Within DFT (r2SCAN), BeCl4Li2 in I-42m is found to have a G of 8 GPa and an elastic modulus of 21 GPa.

CoKNiSe2 in I-4m2 was studied in DFT-PBEsol, where its G equals 27 GPa and its elastic modulus equals 67 GPa.

Mn3NRu in P-4m2 was studied in DFT-PBEsol, where its G equals 118 GPa and its elastic modulus equals 297 GPa.

AlCNW in P63mc was studied in DFT (r2SCAN), where its G equals 240 GPa and its elastic modulus equals 577 GPa.

Within DFT-PBEsol, B6Co13Ni10 in Fm-3m is found to have a G of 98 GPa and an elastic modulus of 261 GPa.

O8SiZr3 in I-42m was studied in DFT (r2SCAN), where its G equals 40 GPa and its elastic modulus equals 114 GPa.

magnesium orthosilicate in Pmma was studied in DFT (r2SCAN), where its G equals 120 GPa and its elastic modulus equals 294 GPa. In the lab, Mg2SiO4 (orthorhombic, Pnma) shows a Young's modulus of 201 GPa (polycrystal, 293 K). In the lab, Mg2SiO4 (α, olivine, Pnma) shows a shear modulus of 81.1 GPa (ultrasonic).

Within r2SCAN+U, BaFe6O10 in F23 is found to have a G of 26 GPa and an elastic modulus of 70 GPa.

Within DFT (r2SCAN), LaS3Se3Tm3 in I213 is found to have a G of 25 GPa and an elastic modulus of 64 GPa.

Within r2SCAN+rVV10, CaCl2F8 in P4/mcc is found to have a G of 18 GPa and an elastic modulus of 42 GPa.

Within DFT (r2SCAN), FePdPt in I4mm is found to have a G of 74 GPa and an elastic modulus of 199 GPa.

Within r2SCAN+U, Fe4NiO16W3 in C2 is found to have a G of 74 GPa and an elastic modulus of 195 GPa.

Within DFT-PBEsol, GaGeLi2 in P-3m1 is found to have a G of 21 GPa and an elastic modulus of 54 GPa.

ZnBeBPN4 in I-4 was studied in DFT (r2SCAN), where its G equals 184 GPa and its elastic modulus equals 445 GPa.

AcCoNi4 in Cmmm was studied in DFT-PBEsol, where its G equals 57 GPa and its elastic modulus equals 150 GPa.

D019 Co3Pt in P63/mmc was studied in DFT (r2SCAN), where its G equals 97 GPa and its elastic modulus equals 255 GPa.

Within DFT (r2SCAN), VAl3C3 in P63/mmc is found to have a G of 135 GPa and an elastic modulus of 325 GPa.

ordered MoSe0.5S1.5 in P3m1 was studied in r2SCAN+rVV10, where its G equals 39 GPa and its elastic modulus equals 94 GPa.

CFeMn3 in Pm-3m was studied in DFT (r2SCAN), where its G equals 81 GPa and its elastic modulus equals 201 GPa.

Ag2Au2Mn in C2/m was studied in DFT (r2SCAN), where its G equals 35 GPa and its elastic modulus equals 96 GPa.

Mn6RuSn in P4/m was studied in DFT (r2SCAN), where its G equals 49 GPa and its elastic modulus equals 126 GPa.

Co7Ge3 in C2/m was studied in DFT (r2SCAN), where its G equals 73 GPa and its elastic modulus equals 194 GPa.

As3In3Sn2 in R3m was studied in r2SCAN+rVV10, where its G equals 26 GPa and its elastic modulus equals 68 GPa.

Mo2NaO15P3RhTl in Pmn21 was studied in r2SCAN+U, where its G equals 62 GPa and its elastic modulus equals 161 GPa.